Calculated properties

| Compound | Space group | System | Method | Remark | Result |
|---|---|---|---|---|---|
| unsupported 6-cation-layer slab model of the rutile (P42/mnm) TiO₂ (110) surface | - | bare 2×1 supercell of 38 Å² with 1 Al substituting for Ti and 1 interstitial H, dopants at mid-film | r2SCAN+rVV10 | not checked against measurements | solution energy (taking up corundum and H2O and giving off rutile TiO2) -0.016 eV per Al; size of the change in the vacuum-level discontinuity caused by doping 0.20 eV |
| B(CH₂)(CH₃)₂ + H₂O abstraction channel of the gas-phase B(CH₃)₃ + OH reaction | - | - | transition-state theory with Eckart tunneling on CCSD(T)//ωB97X-D3(BJ) | this method's rates of abstraction were about tenfold off measurements | log₁₀ of the rate coefficient in cm³ molecule⁻¹ s⁻¹ at 100 °C in the high-pressure limit -13.2; log₁₀ of the rate coefficient in cm³ molecule⁻¹ s⁻¹ at 200 °C in the high-pressure limit -13.0; log₁₀ of the rate coefficient in cm³ molecule⁻¹ s⁻¹ at 300 °C in the high-pressure limit -12.8; log₁₀ of the rate coefficient in cm³ molecule⁻¹ s⁻¹ at 400 °C in the high-pressure limit -12.6 |
| SiHCl₃* → SiCl₃* + H* on Si-precovered Co/Si-terminated CoSi(100) (13.7 Si/nm²) | - | lateral cell area: 1.17 nm² | RPBE//rev-vdW-DF2 | the reactant is unbound in this method, so this means little | Ea from the adsorbed reactant 1.00 eV |
| Cl-capped Ge(111) (Cl:Ge = 1:1 in the top layer) carrying 2.4 adsorbed O per nm² | - | A = 1.25 nm² per surface cell | RPBE//r2SCAN+rVV10 | a rebuilt layer, which a real surface needn't reach; r2SCAN+rVV10 missed its lab check on level shifts | change in vacuum level on surface modification, aligned to the potential in the slab interior -0.06 eV |
| bare (111)-oriented platinum surface | - | ordered monolayer of the phosphonic acid C11H26NO3P (R-PO(OH)2 → RPO3H* + ½ H2, R = 11-aminoundecyl) | optB88-vdW on rev-vdW-DF2 geometries | not checked against measurements; a small difference, which magnifies errors; at one density or more, includes a rearrangement of the surface | reaction energy per additional molecule as coverage goes from 4.28 to 5.00 nm⁻² (negative if favourable) -2.7 eV |
| hexagonal La2O3 | P-3m1 | Ge on La's site next to a vacancy of O, charge +1, on the O site with 4 La at 2.37 to 2.45 Å, atom: Ge with 3 O at 1.90 to 1.92 Å, part of the defect | r2SCAN ΔSCF | such values missed their lab check | ΔEB(Ge 2p) relative to Ge_La (q = +1) -1.05 eV; Ge 2p initial-state CLS vs. Ge_La (q = +1) -0.77 eV; final-state contribution to the Ge 2p core-level shift relative to Ge on the La site in charge state +1 -0.28 eV |
| HfZrO4 | Pc | La on Hf's site next to Ti on Hf's site, polar orthorhombic phase, Hf and Zr in alternate (001) planes, charge 0, spin 1/2, about C1 symmetry, nucleus: Ti with 7 O at 1.86 to 2.40 Å, part of the defect, 2.16 Å from the atom with the most spin | HSE06 hybrid DFT | transition-metal guests' couplings missed their lab check; a lower, rearranged state exists; much of the isotropic part may be the PAW potential's error; the orbital term is left out, and may be large | ⁴⁷Ti hyperfine matrix eigenvalue with the smallest absolute value 2.96 MHz; intermediate-magnitude principal value of the ⁴⁷Ti hyperfine tensor 3.38 MHz; largest-magnitude principal value of the ⁴⁷Ti hyperfine tensor 3.90 MHz; core-polarization contribution to the ⁴⁷Ti isotropic hyperfine coupling -1.95 MHz |
| reactant complex (RC) for the abstraction SiH₃N(CH₃)₂(g) + Br(g) → SiH₂N(CH₃)₂(g) + HBr(g) | - | S = 1/2 | ωB97M-V//ωB97X-D3(BJ) | not checked against measurements | enthalpy relative to the separated reactants at 298 K -49.2 kJ mol⁻¹ |
| fivefold site of FeF₃(011̄2) | - | reaction Fe* + F* + Hhfac(g) → Fe(hfac)* + HF(g) at a top Fe atom (originally bonded to 5 F), A = 1.33 nm² per surface cell | RPBE//r2SCAN+rVV10 | not checked against measurements | reaction energy for uptake of the ligand 0.76 eV |
| Ti | P6₃/mmc, #194 | vacancy-mediated migration of rhodium, Ti-site substitutional–vacancy pair, vacancy also on the Ti site | optB86b-vdW on r2SCAN geometries | not checked against measurements; a lower path may be missing | 3D migration barrier 0.67 eV; peak energy of the highest impurity–vacancy exchange step, measured from the most strongly bound impurity–vacancy pair 0.67 eV |
| Si-I | - | complex of a substitutional gold atom and the sodium interstitial, spin state with total moment 0 μB for defect charge 0 and 1 μB for defect charge -1, metastable form of the defect at charge 0 | HISS | the spin is unsure; a lower electronic state was found; such values missed their lab check | photoluminescence linewidth at 0 K for recombination of a conduction-band electron with the defect in charge state 0 0.09 eV |
| hydrolysis of the Sc–O bond in the Sc₂O₃ cluster model ScF₂(H₂O)-OSc(OH)₂(H₂O) by H2O in aqueous solution | - | hydrolytic cleavage in neat water with 3 additional explicit waters | PBE0-D3(BJ)/SMD//B3LYP-D4 | this method missed its lab check; includes the metal's uptake of water; the metal may hold too few waters; forms with a further bridge, which can be much lower, were left out | complexation free energy at 25 °C (reactant complex minus separated reactants) -68.2 kJ mol⁻¹; transition-state Gibbs energy with respect to the separated reactants (Sc–O scission, 25 °C) -28.1 kJ mol⁻¹; Gibbs free energy change from the separated reactants to the product complex at 25 °C -45.4 kJ mol⁻¹ |
| rutile TiO₂ | - | vanadium dopant on a titanium site, charge 0, spin 1/2, about C2v symmetry, nucleus: V with 6 O at 1.73 to 2.16 Å, part of the defect and with the most spin | r2SCAN on HSE06 geometries | its structure isn't quite that of the measured centre | Voronoi atomic spin population ρ 0.946 electrons |
| Ta | Im3̄m, #229 | interstitial bromine (Brᵢ) diffusion, highest-energy TS for 3D migration, Br neighbors: 8 Ta | r2SCAN meta-GGA | - | lower vibrational energy ħω of Br perpendicular to the migration path (host atoms fixed) 35 meV; energy ħω of the higher of the two Br modes transverse to the diffusion path (frozen lattice) 35 meV |
| amorphous InGaZnO₄ generated with a cooling rate of 3 K/ps | - | O atom (bonded to 3 In and 1 Zn; 3.27 Å from the defect) at an O vacancy holding one H (charge -1; as H on metal; the missing O was bonded to 1 In, 1 Ga and 1 Zn; nearest metals Zn at 1.7 Å, In at 2.0 Å, Ga at 2.6 Å, Ga at 3.4 Å and Ga at 3.6 Å) | r2SCAN meta-GGA | not checked against measurements; a learned potential made the glass; metals trap two of the electrons, and in HSE06 such forms are almost never as stable as charge +1; without the cell's charged background, about 0.2 eV higher per unit of positive charge; with the core hole its sign may differ | ΔEB(O 1s, initial state) with respect to the pristine-film O average -0.02 eV; initial-state O 1s core-level binding energy shift relative to the same atom in the defect-free structure -0.04 eV |
| H₃PO₄-mediated Si–N bond breaking with H₃O⁺ participation in the Si(NH₂)₂(OH)-N(SiH₃)₂ cluster model of SiN_x in aqueous media | - | extra explicit H2O: 3, etchant: 1 mol/L, preassociated, mechanism: associative | r2SCAN-D4/SMD//B3LYP-D4 | this method missed its lab check; probably overstates the barrier, as another protonated group would leave first; ωB97M-V's Si-N barriers are far below those from measured etch rates | maximum Gibbs energy rise from the reactants or any minimum to a later transition state at 25 °C 35.3 kJ mol⁻¹; log10(k_Eyring/s⁻¹) per bond at 25 °C with 1 mol/L pre-associated etchant 6.6 |
| one Re atom on free-standing graphene with a divacancy rebuilt as three pentagons and three heptagons | - | where it lands | r2SCAN+rVV10 | this method missed its lab check | atom-to-midplane distance of the sheet 1.07 angstrom |
| Pd | Fm-3m | interstitial F, most stable site, F next to 4 Pd, F taken from F2 gas | r2SCAN+rVV10 on rescaled r2SCAN geometries | not checked against measurements; run without spin, though r2SCAN would give the crystal moments | E_sol (no ZPE) 0.99 eV; solution energy with zero-point vibrational energy (ZPVE) evaluated at the r2SCAN level 1.01 eV |
| substitutional Ge_(1−x)Cd_x (Fd-3m, x = 3.12%, [Cd] = 1.4×10²¹ cm⁻³) | - | periodic neutral impurities, r2SCAN lattice of the undoped host, spin-orbit coupling neglected, conduction band minimum taken at the L point | HSE06 on r2SCAN geometries | not checked against measurements | doping-induced valence band edge shift (aligned at the host cores) 0.463 eV; Bloch spectral weight of the VB edge 79 %; fraction of the valence band edge state on cadmium 7.5 %; CBM shift upon doping, with host-core alignment 0.130 eV; Bloch character retained by the conduction band edge 86 %; Cd contribution to the conduction band minimum 0.9 % |
| HfO₂:(Sr,W) in the polar Pca2₁ phase, on 3.12% and 3.12% of cation sites respectively | - | σ = 0, Hf₃₀SrWO₆₄ SQS (one configuration), homogeneous P reversal through Pbcm, O anions traversing the metal planes | r2SCAN+rVV10 | - | mean displacement of the anion sublattice relative to the cation sublattice 0.697 angstrom; effective charge per anion over the polarisation reversal path -2.04 e |
| α-quartz SiO₂ | P3₂21, #154 | complex of a vacant oxygen site and the hydrogen interstitial, total magnetic moment 0 μB for q = +1 and 1 μB for q = 0 | DD-r2SCAN | one charge is never the lowest (negative U); such values missed their lab check | vertical photoionization energy for electron emission from charge state 0 6.83 eV; vertical photoluminescence energy for hole capture at charge 0 3.75 eV |
| cubic diamond (C) | - | complex of a substitutional beryllium atom and a substitutional tin atom, charge state +1, total spin 1/2, point group approx. Cs | DD-PBE0 on HSE06 geometries | - | combined contribution of all beryllium atoms to the net spin magnetisation 0.02 electrons; combined contribution of all carbon atoms to the net spin magnetisation 0.96 electrons; combined contribution of all tin atoms to the net spin magnetisation 0.02 electrons |
| TaN (448̄3) twin boundary (WC type) | - | - | LDA + Landauer transport | the same calculation in r2SCAN missed its lab check on pure metals' clean boundaries; a lower structure may exist; sensitive to the cell, as the crystal has few channels; its magnetic state is unsure | Sharvin-corrected specific resistance 37.9 fΩ m²; average electron reflection coefficient 63.3 %; conductance per area from the Landauer formula 0.01668 ×10¹⁵ S/m² |
| beta-Si₃N₄ | - | complex of a phosphorus dopant on a silicon site and a phosphorus dopant on a silicon site, total magnetic moment 0 μB for q = +2 and 1 μB for q = +1 | HISS | one charge is never the lowest (negative U); the pair isn't bound at some charges; this method missed its lab check | (1+/2+) double donor level above the valence band 4.09 eV; (1+/2+) double donor level below the conduction band 2.53 eV |
| amorphous In-Ga-Zn oxide (In:Ga:Zn = 3:1:2) | - | O atom (bonded to 2 In and 2 Zn; 3.64 Å from the defect) at an O vacancy with one H 2.8 Å away (charge -1; as H on metal; the missing O was bonded to 1 In, 1 Ga and 2 Zn; the metals nearest to the vacant site are Ga at 1.5 Å, In at 1.8 Å, Zn at 2.7 Å, Zn at 2.9 Å and Zn at 3.0 Å) | LAK on r2SCAN geometries | such values missed their lab check; a learned potential made the glass; it may ionize in a larger cell; metals trap two of the electrons, and in HSE06 such forms are almost never as stable as charge +1; the sign means little, as η is near 1 | ¹⁷O quadrupole coupling constant (C_Q) -2.13 MHz |
| OsAl | Pm-3m | Re on Os's site | r2SCAN meta-GGA | not checked against measurements | heat of solution of rhenium (references: bulk Re and bulk Os) 0.78 eV |
| sapphire (Al₂O₃) | - | tungsten dopant on an aluminum site, total magnetic moment 0 μB for q = -3 and 1 μB for q = -4 | HSE06 hybrid DFT | one charge is never the lowest (negative U); an unsure charge correction; one vibration describes it poorly; a lower state was found; from an extrapolated curve; such barriers missed their lab check, and real ones can be far lower | classical electron capture barrier at charge -3 from the configuration coordinate diagram 1.37 eV; Marcus electron-capture barrier, q = -3 0.29 eV |
| rhombohedral LaAlO₃ | - | complex of a calcium dopant on a lanthanum site and a hafnium dopant on an aluminum site, charge state 0 | r2SCAN meta-GGA | such values missed their lab check | initial-state O 1s core-level binding energy shift relative to the pristine crystal for an atom 4.2 Å from the defect center -0.04 eV |
| clean monoclinic ZrO₂(1̄11) | - | reaction TiCl4 → TiCl3* + Cl* (dissociative adsorption), lateral cell size 1.33 nm² | HSE06-D3(BJ)//r2SCAN+rVV10 | - | calculated E_LUMO − E_HOMO of the thin slab before the step (surface states counted) 5.25 eV; highest occupied orbital energy E_HOMO of the unreacted slab (vacuum level at zero) -7.57 eV; slab ε_LUMO referenced to the vacuum level (before reaction) -2.32 eV; calculated electronic gap of the thin slab model with its surface states in the TS structure 3.61 eV; calculated final-state thin-slab band gap (products adsorbed, surface states included) 3.85 eV |
| monoclinic Ga₂O₃ | - | complex of a beryllium dopant on a gallium site and a sulfur dopant on an oxygen site, charge +3, on the O site with 4 Ga at 1.87 to 2.07 Å and the Ga site with 6 O at 1.94 to 2.07 Å, atom: O with 1 S at 1.59 Å and 1 Ga at 1.92 Å, 1.6 Å from the defect | HSE06 ΔSCF on r2SCAN geometries | such values missed their lab check | ΔEB(O 1s) relative to the same site in the perfect lattice 2.98 eV; O 1s core-level binding energy shift relative to the average over O sites in the perfect crystal 2.75 eV |
| Si_Ga near the a-SiO₂/a-InGaZnO₄ interface | - | within a-InGaZnO₄, 3.0 Å beyond interface 2, first shell of 4 O | HISS | one site in one model; shallow levels aren't counted | q for E_VBM ≤ EF ≤ E_CBM in a-InGaZnO₄ 1 e |
| amorphous indium-zinc oxide (1:5 In:Zn) | - | Zn atom (bonded to 4 O; 3.59 Å from the defect) (the higher in coupling of 2 such) at an O vacancy holding one H (charge +1; as H on metal; the missing O was bonded to 2 In and 2 Zn; nearest metals Zn at 2.0 Å, Zn at 2.0 Å, In at 2.2 Å, In at 2.9 Å and Zn at 3.2 Å) | LAK on r2SCAN geometries | such values missed their lab check; a learned potential made the glass | ⁶⁷Zn NQCC (C_Q) 8.9 MHz |